HSE12s gives Zr3GeO8 (space group I-42m, no. 121) (+2% biaxial strain in the (110) plane) a calculated band gap of 5.85 eV.
optPBE-vdW predicts that strontium hafnate (space group Cmcm, no. 63) (+3% biaxial strain in the (010) plane) has a cell volume per atom of 14.5 A^3/atom.
PET-OMAD-S (machine-learned potential) predicts that Ti3TaNb2Mo3Al3 (space group Cmm2, no. 35) has an isotropic aggregate VS of 3.030 km s⁻¹ and a θD^el of 399.6 K.
LDA predicts that SiS2F5 (space group C2/m, no. 12) has a cell volume per atom of 13.6 A^3/atom.
HSE06+D3 predicts that Ga2PbBr6 (space group R3, no. 146) (-3% biaxial strain in the (0001) plane) has a wavenumber of the lowest-lying optical phonon at the Brillouin zone centre (negative if imaginary) of 22.63 cm-1.
r²SCAN predicts that YIr2Zn (space group R3m, no. 160) (on the lattice of YCo2Zn) has a calculated band gap of 0.00 eV.
v2-sregTM gives TlInCl3 (space group R3) an effective mass of electrons of 0.52 m_e.
HSE06 gives TaCuSe2 (space group P63mc, no. 186) (remark: doubtful) a calculated band gap of 0.29 eV.
HSE12 predicts that ScPt2Ga (space group P4/mmm) has a calculated band gap of 0.00 eV.
r²SCAN gives YAlO2S (space group P4mm, no. 99) (remark: doubtful) a hole effective mass (harmonic mean over directions) of 0.820 m_e.
HSE12s predicts that YAu4Ag2 (space group I4/mmm) has a calculated band gap of 0.00 eV.
SevenNet-0 (machine-learned potential) gives Y6Zn4AlGa (space group C2/m, no. 12) a formation energy per atom of -0.44 eV atom⁻¹.
r2SCAN+D4 predicts that TlGaSSe (space group R3m, no. 160) has a formation energy per atom of -0.45 eV atom⁻¹.
PBEsol predicts that Sn2C (space group I-4m2, no. 119) has a ρλ figure of merit for c-axis transport of 17.90 10⁻¹⁶ Ω m².
LDA predicts that CrB-type YGe has an electronic DOS in a window of about ±0.2 eV centered on the Fermi energy of 0.487 states/eV per atom and a mean Fermi speed of 4.634 10⁵ m/s.
PBEsol gives Hf2TaSn (space group Ama2, no. 40) a cell volume per atom of 20.0 A^3/atom.